Relaxed structures from a DFT study of interstitial V at the perfect 60° dislocation in Si (Fd-3m)

They can include metastable forms and reference structures, such as a clean host or a free molecule. Learned potentials proposed many of the starting structures, and made any amorphous part.

The defect in the dipole's cell (Si576V, net moment 3 μB), relaxed in r2SCAN:
577
Lattice="18.2425 -18.9558 -1.0481 21.6862 18.9558 0.6063 0 0 15.3992" pbc="T T T"
Si 23.824 -0.4 -0.183
Si 25.964 0.444 -0.194
Si 17.625 -2.76 -0.061
Si 19.834 -16.19 0.01
Si 22.116 -15.393 0.023
Si 22.259 -5.923 0.049
Si 15.475 -3.595 0.007
Si 22.104 -3.558 -0.034
Si 24.312 -2.738 -0.014
Si 15.498 -15.43 0.066
Si 15.646 -13.079 0.136
Si 22.28 -13.027 0.072
Si 24.551 -12.267 0.112
Si 17.85 -12.245 0.089
Si 17.893 -9.886 0.107
Si 24.595 -9.873 0.108
Si 20.103 -9.081 0.082
Si 13.498 -6.83 0.146
Si 20.047 -6.719 0.051
Si 26.84 -6.651 0.12
Si 15.64 -5.948 0.087
Si 29.098 -3.31 0.134
Si 11.294 -3.179 0.143
Si 13.542 -9.147 0.177
Si 26.849 -9.076 0.166
Si 29.093 -5.763 0.183
Si 11.342 -9.878 0.344
Si 31.542 -2.631 0.341
Si 10.888 -0.93 0.331
Si 32.243 -0.329 0.444
Si 9.125 -6.143 0.482
Si 38.792 -0.413 0.51
Si 34.513 0.39 0.499
Si 6.909 -6.782 0.604
Si 9.139 -3.857 0.587
Si 34.968 2.726 0.73
Si 4.984 -2.743 0.756
Si 30.803 3.844 0.898
Si 33.03 6.773 0.884
Si 5.429 -0.407 0.969
Si 7.705 0.311 1.039
Si 1.142 0.427 0.971
Si 30.815 6.13 1.002
Si 8.4 2.619 1.133
Si 28.597 9.867 1.141
Si 29.051 0.917 1.152
Si 28.647 3.166 1.34
Si 10.841 3.287 1.342
Si 10.84 5.74 1.296
Si 26.44 6.821 1.337
Si 13.081 9.053 1.313
Si 26.397 9.139 1.308
Si 24.295 13.072 1.348
Si 17.677 5.909 1.432
Si 24.298 5.938 1.395
Si 13.092 6.629 1.359
Si 19.888 6.708 1.43
Si 19.834 9.072 1.398
Si 15.335 9.856 1.37
Si 22.045 9.878 1.376
Si 22.09 12.238 1.394
Si 15.374 12.252 1.365
Si 17.651 12.997 1.411
Si 24.449 15.424 1.417
Si 15.623 2.724 1.495
Si 22.313 2.749 1.542
Si 17.831 3.545 1.515
Si 24.463 3.584 1.475
Si 17.86 15.357 1.53
Si 20.126 16.2 1.475
Si 13.973 -0.458 1.674
Si 20.54 -0.412 1.726
Si 16.113 0.387 1.663
Si 22.717 0.406 1.734
Si 27.189 -0.292 1.754
Si 18.767 -15.39 1.946
Si 18.754 -3.567 1.88
Si 25.545 -3.497 1.94
Si 14.373 -2.808 1.927
Si 20.939 -2.759 1.869
Si 16.535 -16.233 1.971
Si 18.937 -13.032 2.003
Si 21.174 -12.232 1.997
Si 21.222 -9.865 2.006
Si 16.797 -9.095 2.037
Si 23.459 -9.077 2.023
Si 16.736 -6.742 2.012
Si 23.42 -6.698 1.985
Si 18.92 -5.926 1.968
Si 25.654 -5.883 2.021
Si 12.36 -3.906 2.048
Si 27.788 -2.608 1.996
Si 14.583 -12.262 2.068
Si 14.614 -9.925 2.096
Si 27.972 -9.924 2.11
Si 30.223 -6.626 2.133
Si 12.433 -6.188 2.124
Si 32.509 -5.887 2.241
Si 10.238 -9.164 2.309
Si 32.632 -3.503 2.28
Si 31.178 0.707 2.265
Si 10.228 -6.863 2.369
Si 34.969 -2.754 2.363
Si 35.509 -0.43 2.428
Si 8.12 -2.951 2.548
Si 37.772 0.388 2.457
Si 5.86 -5.961 2.552
Si 5.933 -3.634 2.649
Si 33.969 3.607 2.67
Si 10.841 -0.897 2.777
Si 31.763 2.932 2.76
Si 34.064 5.939 2.775
Si 2.182 -0.39 2.897
Si 4.471 0.411 2.936
Si 8.563 -0.668 2.96
Si 4.955 2.747 2.995
Si 29.721 6.828 2.979
Si 29.698 9.131 3.038
Si 7.301 3.466 3.061
Si 7.421 5.857 3.093
Si 27.553 6.051 3.243
Si 9.709 6.597 3.197
Si 11.959 9.897 3.219
Si 25.307 9.939 3.227
Si 12.149 2.623 3.322
Si 14.285 5.874 3.305
Si 16.519 6.69 3.343
Si 23.192 6.729 3.319
Si 16.477 9.07 3.306
Si 23.135 9.084 3.294
Si 18.718 9.853 3.324
Si 18.769 12.22 3.336
Si 25.338 12.266 3.259
Si 21.007 13.031 3.329
Si 25.564 2.798 3.417
Si 14.396 3.491 3.384
Si 21.177 3.558 3.446
Si 27.651 3.726 3.371
Si 21.008 5.917 3.362
Si 21.187 15.393 3.392
Si 23.428 16.228 3.371
Si 12.688 0.304 3.502
Si 18.995 2.748 3.461
Si 17.221 -0.424 3.63
Si 19.385 0.401 3.622
Si 23.928 -0.39 3.681
Si 26.095 0.488 3.682
Si 22.109 -3.553 3.813
Si 17.632 -2.766 3.795
Si 24.325 -2.738 3.835
Si 19.828 -16.19 3.861
Si 15.477 -15.431 3.903
Si 22.108 -15.389 3.872
Si 22.276 -13.024 3.921
Si 17.846 -12.247 3.936
Si 20.102 -9.081 3.93
Si 20.049 -6.717 3.896
Si 15.638 -5.956 3.942
Si 22.262 -5.92 3.896
Si 15.485 -3.602 3.852
Si 11.217 -2.998 3.857
Si 15.638 -13.077 3.974
Si 24.548 -12.264 3.959
Si 17.891 -9.888 3.955
Si 24.593 -9.872 3.956
Si 26.848 -9.076 4.015
Si 26.836 -6.651 3.969
Si 29.086 -5.765 4.029
Si 29.078 -3.315 3.979
Si 13.545 -9.184 4.055
Si 13.511 -6.873 4.05
Si 11.341 -9.911 4.199
Si 31.5 -2.643 4.19
Si 32.064 -0.308 4.207
Si 9.133 -6.096 4.32
Si 34.407 0.406 4.318
Si 6.919 -6.755 4.446
Si 9.131 -3.797 4.412
Si 38.804 -0.426 4.369
Si 5.01 -2.744 4.622
Si 34.937 2.729 4.562
Si 33.023 6.734 4.74
Si 1.129 0.427 4.818
Si 30.813 3.778 4.771
Si 5.526 -0.418 4.861
Si 30.808 6.078 4.863
Si 7.872 0.29 4.977
Si 8.432 2.626 4.994
Si 28.6 9.891 4.986
Si 10.847 5.745 5.15
Si 26.427 6.86 5.132
Si 26.393 9.171 5.128
Si 10.856 3.295 5.2
Si 24.299 5.944 5.239
Si 13.096 6.632 5.21
Si 13.085 9.057 5.164
Si 15.339 9.855 5.224
Si 22.046 9.88 5.227
Si 15.385 12.247 5.221
Si 22.091 12.242 5.247
Si 24.302 13.069 5.21
Si 15.612 2.723 5.342
Si 28.724 2.985 5.323
Si 24.452 3.589 5.329
Si 17.673 5.907 5.283
Si 19.887 6.704 5.284
Si 19.835 9.068 5.251
Si 17.656 13.011 5.26
Si 17.832 15.376 5.31
Si 24.466 15.425 5.282
Si 20.109 16.191 5.324
Si 22.305 2.754 5.384
Si 17.827 3.54 5.365
Si 13.842 -0.503 5.497
Si 16.009 0.376 5.497
Si 22.714 0.411 5.548
Si 20.551 -0.413 5.556
Si 18.758 -3.57 5.732
Si 20.941 -2.76 5.716
Si 27.247 -0.321 5.677
Si 16.517 -16.23 5.814
Si 18.757 -15.395 5.797
Si 21.17 -12.235 5.848
Si 23.414 -6.704 5.835
Si 18.928 -5.928 5.818
Si 12.289 -3.738 5.81
Si 25.538 -3.509 5.794
Si 14.376 -2.811 5.763
Si 18.931 -13.036 5.853
Si 14.601 -12.278 5.925
Si 21.218 -9.868 5.856
Si 16.802 -9.094 5.888
Si 23.456 -9.083 5.873
Si 16.745 -6.74 5.862
Si 12.385 -6.063 5.939
Si 25.649 -5.891 5.874
Si 27.785 -2.64 5.855
Si 14.631 -9.951 5.956
Si 27.972 -9.92 5.959
Si 30.221 -6.62 5.982
Si 10.242 -9.148 6.146
Si 32.507 -5.878 6.087
Si 32.629 -3.49 6.128
Si 10.219 -6.844 6.206
Si 34.967 -2.753 6.17
Si 35.466 -0.423 6.24
Si 31.374 0.646 6.225
Si 37.748 0.39 6.289
Si 5.878 -5.956 6.408
Si 8.181 -2.95 6.422
Si 29.094 0.881 6.399
Si 5.976 -3.625 6.513
Si 34.013 3.608 6.538
Si 31.823 2.928 6.637
Si 34.082 5.938 6.634
Si 2.157 -0.385 6.735
Si 4.429 0.423 6.75
Si 4.953 2.752 6.838
Si 29.714 6.845 6.816
Si 8.765 -0.725 6.916
Si 7.299 3.481 6.901
Si 7.419 5.867 6.938
Si 29.703 9.146 6.877
Si 9.708 6.603 7.045
Si 27.581 3.893 7.134
Si 27.506 6.176 7.059
Si 23.141 9.086 7.145
Si 11.959 9.901 7.069
Si 25.324 9.914 7.087
Si 25.357 12.252 7.115
Si 12.152 2.591 7.18
Si 14.393 3.481 7.237
Si 14.282 5.865 7.157
Si 21.016 5.914 7.213
Si 16.516 6.684 7.195
Si 23.2 6.732 7.169
Si 16.476 9.064 7.158
Si 18.714 9.851 7.174
Si 18.766 12.218 7.179
Si 21.002 13.029 7.182
Si 21.179 15.391 7.235
Si 23.413 16.233 7.214
Si 18.998 2.747 7.311
Si 25.566 2.796 7.255
Si 21.182 3.554 7.3
Si 17.22 -0.419 7.445
Si 12.751 0.277 7.426
Si 23.82 -0.401 7.516
Si 19.397 0.4 7.452
Si 25.959 0.444 7.503
Si 17.625 -2.76 7.638
Si 19.83 -16.19 7.712
Si 22.113 -15.393 7.723
Si 20.047 -6.72 7.749
Si 22.258 -5.924 7.747
Si 15.476 -3.596 7.706
Si 22.1 -3.559 7.663
Si 24.307 -2.738 7.68
Si 15.497 -15.432 7.771
Si 15.647 -13.081 7.836
Si 22.278 -13.027 7.771
Si 24.55 -12.268 7.811
Si 17.85 -12.245 7.789
Si 17.892 -9.887 7.806
Si 24.594 -9.874 7.807
Si 20.102 -9.082 7.781
Si 13.498 -6.832 7.844
Si 26.838 -6.653 7.82
Si 15.64 -5.949 7.786
Si 29.088 -3.313 7.837
Si 11.295 -3.178 7.843
Si 13.542 -9.15 7.874
Si 26.848 -9.078 7.866
Si 29.089 -5.765 7.883
Si 11.344 -9.884 8.042
Si 10.889 -0.93 8.03
Si 31.532 -2.638 8.062
Si 32.234 -0.337 8.146
Si 9.125 -6.143 8.182
Si 38.779 -0.412 8.225
Si 34.502 0.381 8.212
Si 6.91 -6.782 8.303
Si 9.139 -3.857 8.287
Si 34.97 2.716 8.431
Si 4.984 -2.743 8.456
Si 30.807 3.835 8.598
Si 33.032 6.765 8.579
Si 5.429 -0.407 8.669
Si 7.705 0.311 8.738
Si 1.132 0.429 8.68
Si 30.817 6.122 8.702
Si 29.038 0.914 8.84
Si 8.4 2.619 8.832
Si 28.597 9.867 8.84
Si 28.647 3.164 9.038
Si 10.841 3.286 9.041
Si 10.84 5.739 8.995
Si 26.44 6.82 9.036
Si 13.081 9.052 9.012
Si 26.397 9.138 9.007
Si 24.296 13.072 9.049
Si 17.677 5.909 9.131
Si 24.298 5.938 9.095
Si 13.092 6.628 9.058
Si 19.888 6.707 9.13
Si 19.835 9.07 9.099
Si 15.335 9.853 9.073
Si 22.045 9.878 9.076
Si 15.373 12.248 9.071
Si 22.09 12.239 9.094
Si 17.65 12.995 9.108
Si 17.863 15.357 9.092
Si 24.45 15.424 9.118
Si 15.623 2.723 9.194
Si 22.313 2.749 9.241
Si 17.831 3.544 9.214
Si 24.463 3.585 9.174
Si 20.124 16.2 9.175
Si 13.974 -0.458 9.373
Si 20.539 -0.412 9.426
Si 16.113 0.387 9.362
Si 22.716 0.407 9.433
Si 27.18 -0.293 9.452
Si 18.772 -15.384 9.65
Si 18.754 -3.566 9.579
Si 25.528 -3.502 9.637
Si 14.374 -2.808 9.626
Si 20.939 -2.759 9.567
Si 16.543 -16.227 9.675
Si 18.94 -13.027 9.703
Si 21.176 -12.229 9.697
Si 21.222 -9.863 9.705
Si 16.798 -9.093 9.736
Si 23.458 -9.078 9.722
Si 16.737 -6.741 9.711
Si 23.416 -6.699 9.683
Si 18.921 -5.925 9.667
Si 25.649 -5.886 9.72
Si 12.361 -3.907 9.747
Si 27.763 -2.613 9.683
Si 14.586 -12.258 9.766
Si 14.615 -9.921 9.795
Si 27.969 -9.929 9.81
Si 30.215 -6.636 9.832
Si 12.433 -6.189 9.822
Si 31.16 0.708 9.948
Si 10.238 -9.164 10.005
Si 32.502 -5.901 9.954
Si 32.617 -3.523 9.999
Si 35.025 -2.809 9.951
Si 10.228 -6.864 10.066
Si 35.508 -0.425 10.14
Si 8.12 -2.95 10.248
Si 37.768 0.395 10.185
Si 5.861 -5.961 10.252
Si 5.932 -3.634 10.349
Si 33.969 3.608 10.364
Si 10.842 -0.898 10.476
Si 31.766 2.924 10.466
Si 34.068 5.942 10.474
Si 2.187 -0.389 10.597
Si 4.474 0.413 10.636
Si 8.564 -0.668 10.659
Si 4.957 2.748 10.694
Si 29.721 6.827 10.675
Si 29.699 9.13 10.736
Si 7.301 3.466 10.759
Si 7.42 5.856 10.792
Si 27.554 6.05 10.942
Si 9.707 6.594 10.896
Si 11.956 9.89 10.918
Si 25.307 9.939 10.926
Si 12.148 2.622 11.021
Si 14.284 5.872 11.004
Si 16.519 6.684 11.043
Si 23.192 6.729 11.018
Si 16.477 9.063 11.005
Si 23.135 9.084 10.994
Si 18.715 9.852 11.023
Si 18.769 12.221 11.031
Si 25.339 12.265 10.959
Si 21.006 13.03 11.03
Si 25.563 2.799 11.117
Si 14.396 3.49 11.083
Si 21.178 3.558 11.147
Si 27.65 3.724 11.07
Si 21.008 5.916 11.062
Si 21.185 15.39 11.089
Si 23.426 16.23 11.071
Si 12.688 0.303 11.201
Si 18.995 2.747 11.161
Si 17.221 -0.423 11.33
Si 19.385 0.401 11.322
Si 23.927 -0.389 11.382
Si 26.094 0.49 11.382
Si 22.107 -3.551 11.514
Si 17.633 -2.766 11.495
Si 24.321 -2.737 11.536
Si 19.84 -16.185 11.56
Si 15.513 -15.395 11.607
Si 22.114 -15.384 11.571
Si 22.278 -13.022 11.62
Si 17.858 -12.232 11.636
Si 20.107 -9.075 11.629
Si 20.051 -6.713 11.596
Si 15.639 -5.955 11.642
Si 22.264 -5.917 11.596
Si 15.486 -3.601 11.551
Si 11.217 -2.998 11.556
Si 15.651 -13.049 11.674
Si 24.548 -12.265 11.658
Si 17.897 -9.876 11.655
Si 24.589 -9.876 11.655
Si 26.842 -9.086 11.714
Si 13.511 -6.871 11.749
Si 26.823 -6.665 11.669
Si 29.07 -5.79 11.726
Si 29.02 -3.352 11.663
Si 13.546 -9.182 11.754
Si 11.34 -9.907 11.897
Si 31.407 -2.654 11.9
Si 31.995 -0.292 11.908
Si 9.134 -6.097 12.019
V 33.992 -1.934 11.96
Si 34.382 0.544 12.008
Si 6.919 -6.755 12.145
Si 9.132 -3.798 12.112
Si 38.831 -0.428 12.071
Si 5.007 -2.744 12.322
Si 34.97 2.81 12.279
Si 33.022 6.739 12.436
Si 1.142 0.435 12.516
Si 30.809 3.78 12.469
Si 5.529 -0.418 12.559
Si 30.807 6.08 12.562
Si 7.874 0.29 12.675
Si 8.432 2.625 12.693
Si 28.6 9.891 12.684
Si 10.845 5.742 12.85
Si 26.428 6.859 12.832
Si 26.394 9.17 12.828
Si 10.855 3.294 12.9
Si 24.299 5.944 12.939
Si 13.095 6.628 12.91
Si 13.081 9.05 12.864
Si 15.337 9.841 12.923
Si 22.045 9.878 12.927
Si 15.384 12.228 12.918
Si 22.091 12.239 12.946
Si 24.301 13.069 12.91
Si 15.612 2.723 13.042
Si 28.722 2.985 13.024
Si 24.452 3.589 13.029
Si 17.673 5.905 12.983
Si 19.886 6.704 12.983
Si 19.834 9.07 12.95
Si 17.647 13.001 12.954
Si 17.871 15.357 13.006
Si 24.463 15.424 12.981
Si 20.124 16.196 13.024
Si 22.305 2.754 13.085
Si 17.828 3.538 13.065
Si 13.842 -0.503 13.197
Si 16.009 0.375 13.197
Si 22.715 0.411 13.25
Si 20.552 -0.412 13.257
Si 18.759 -3.569 13.433
Si 20.942 -2.759 13.419
Si 27.25 -0.319 13.376
Si 16.535 -16.222 13.514
Si 18.77 -15.388 13.494
Si 21.174 -12.232 13.548
Si 23.414 -6.703 13.536
Si 18.93 -5.926 13.518
Si 12.289 -3.738 13.51
Si 25.534 -3.51 13.495
Si 14.376 -2.811 13.463
Si 18.937 -13.03 13.553
Si 14.604 -12.269 13.627
Si 21.22 -9.865 13.557
Si 16.804 -9.09 13.588
Si 23.457 -9.081 13.573
Si 16.746 -6.737 13.563
Si 12.385 -6.063 13.639
Si 25.647 -5.892 13.575
Si 27.78 -2.64 13.56
Si 14.633 -9.944 13.657
Si 27.97 -9.924 13.659
Si 30.216 -6.627 13.679
Si 10.241 -9.147 13.845
Si 32.504 -5.889 13.769
Si 32.611 -3.505 13.804
Si 10.219 -6.843 13.906
Si 35.498 -0.41 13.928
Si 31.373 0.66 13.938
Si 35.068 -2.78 13.968
Si 37.766 0.401 13.972
Si 5.878 -5.956 14.107
Si 8.181 -2.95 14.121
Si 29.091 0.885 14.107
Si 5.976 -3.625 14.212
Si 31.821 2.942 14.336
Si 34.007 3.634 14.255
Si 34.082 5.96 14.335
Si 2.167 -0.385 14.429
Si 4.434 0.425 14.447
Si 4.957 2.753 14.536
Si 29.712 6.847 14.515
Si 8.764 -0.726 14.616
Si 7.301 3.481 14.601
Si 7.419 5.867 14.638
Si 29.702 9.148 14.576
Si 9.707 6.601 14.745
Si 27.579 3.894 14.835
Si 27.506 6.176 14.759
Si 23.141 9.086 14.844
Si 11.956 9.896 14.768
Si 25.325 9.914 14.786
Si 25.357 12.252 14.814
Si 12.151 2.591 14.88
Si 14.392 3.48 14.937
Si 14.281 5.864 14.857
Si 21.016 5.915 14.913
Si 16.515 6.681 14.895
Si 23.2 6.732 14.869
Si 16.475 9.06 14.858
Si 18.712 9.854 14.872
Si 18.763 12.223 14.88
Si 21.001 13.027 14.879
Si 21.177 15.385 14.938
Si 23.41 16.234 14.913
Si 18.998 2.747 15.011
Si 25.566 2.795 14.954
Si 21.182 3.555 15
Si 17.22 -0.418 15.145
Si 12.75 0.277 15.125
Si 19.397 0.4 15.153
